We ran r²SCAN+U on CuCr₃O₈ (C2/m) and found that its conduction-band effective mass is 3.50 m0.
We ran r²SCAN+U+rVV10 on Fe₅(TeO₃)₆Cl₂ (P1) and found that its shear modulus is 40.1 GPa, its Young's modulus E is 99.9 GPa, its Poisson's ratio is 0.25, its ρ is 5.39 g/cc, its K is 57.9 GPa and its universal anisotropy index A^U is 0.91.
When Sc8SnS4 (I4/m) is calculated with r²SCAN, the Drude plasma frequency is 1.94 eV, the root mean square (RMS) electron velocity on the Fermi surface is 2.64 ×10⁵ m/s, the interconnect figure of merit ρλ is 41.3 ×10⁻¹⁶ Ω m², the minimum plasma energy ħω_p is 1.49 eV, the plasma frequency along the direction where it is highest is 2.62 eV and the resistivity scaling figure of merit ρλ for the best axis is 23.7 ×10⁻¹⁶ Ω m².
When Ba₂ScMg₂Bi₄ (C2/m) is calculated with r²SCAN+rVV10, the density of states at the Fermi level is 0.16 per eV per atom.
When C₉H₁₆B₁₀O (P1̄) is calculated with r²SCAN+rVV10, the hole effective mass along [100] is 2.3 m0.
When C₈H₁₄CaCl₂N₆O₄ (P1̄) is calculated with r²SCAN+rVV10, the hull distance is 106 meV per atom, the atomization energy per atom is 4.64 eV atom⁻¹ and the ρ is 1.64 g/cc.
When SrAu₂Zn (R3̄m) is calculated with r²SCAN, the mean atoms-in-molecules (AIM) basin volume for Sr is 19.8 Å³, the mean atoms-in-molecules (AIM) basin volume for Au is 28.7 Å³ and the mean atoms-in-molecules (AIM) basin volume for Zn is 16.4 Å³.
We ran r²SCAN on Mg₂Te₃O₈ (C2/c) and found that its mean atoms-in-molecules (AIM) basin volume for Mg is 4.8 Å³, its mean atoms-in-molecules (AIM) basin volume for Te is 19.8 Å³ and its mean atoms-in-molecules (AIM) basin volume for O is 15.1 Å³.